DFT results

- perovskite BaTiO3 with 3 Ca for Ba in 8 formula units, one quasi-random cell, stress-free, space group Pmm2, pseudocubic axes a ≤ b ≤ c: PBEsol (remark: the same calculation in r2SCAN+rVV10 missed its lab check; the perovskite cell's tilts and polarity may come from its cation order; the cell is polar, so this may be a frozen ferroelectric's response) soft-mode frequency along a 112 cm-1, soft-mode frequency along b 96 cm-1, soft-mode frequency along c 171 cm-1, soft-mode share of the ionic permittivity along a 0.14, soft-mode share of the ionic permittivity along b 0.28, soft-mode share of the ionic permittivity along c 0.40